## monoclinic C₅H₅BBrF₄N (C2/c)
r2SCAN+rVV10 results
electrons per atom (filled shells, C 2p): 2.7
band centre from the valence band top (filled shells, C 2p): -4.42 eV
electrons per atom (filled shells, H 1s): 0.6
band centre from the valence band top (filled shells, H 1s): -5.67 eV
electrons per atom (filled shells, B 2p): 0.8
band centre from the valence band top (filled shells, B 2p): -5.44 eV

## Ca3Co2Cu2As4 (P-3m1)
r²SCAN results
mean Bader charge (Ca): 1.43 e
mean Bader charge (Co): 0.32 e
mean Bader charge (Cu): -0.16 e
mean Bader charge (As): -1.15 e

## monoclinic Au₈In₂Sb (C2/m)
r²SCAN results
plasma frequency: 4.93 eV
rms Fermi velocity: 8.07 ×10⁵ m/s
resistivity times mean free path: 17.5 ×10⁻¹⁶ Ω m²
lowest plasma frequency: 4.70 eV
highest plasma frequency: 5.14 eV
resistivity times mean free path along best axis: 16.1 ×10⁻¹⁶ Ω m²

## monoclinic NbMnNi₄ (C2/m)
r²SCAN results
elastic constant (C46): -5.7 GPa

## triclinic C₆H₅NO₅S (P-1)
r2SCAN+rVV10 results
elastic constant (C44): 7.0 GPa
elastic constant (C55): 18.1 GPa
elastic constant (C66): 18.7 GPa
elastic constant (C14): 1.0 GPa
elastic constant (C15): 13.1 GPa
elastic constant (C16): -3.6 GPa

## trigonal CaLaPt₂As₂ (P-3m1)
r²SCAN results
shear modulus: 39.7 GPa
Young's modulus: 105 GPa
Poisson ratio: 0.32
density: 9.05 g/cm³
hydrostatic bulk modulus: 87.7 GPa
universal anisotropy index: 0.71

## monoclinic La₄RuZn₂ (C2/m)
r²SCAN results
formation energy: -0.28 eV per atom

## beta-K2SO4-type thallium selenate
r²SCAN results
energy above hull: 0.0 meV/atom
cohesive energy: 3.49 eV/atom
density: 6.92 g/cm³
formation energy with spin-orbit coupling: -0.853 eV/atom
lab value: density = 6.875 g/cm³ (orthorhombic, 298 K), formation enthalpy = -151 kcal/mol, or -0.935 eV/atom (298 K)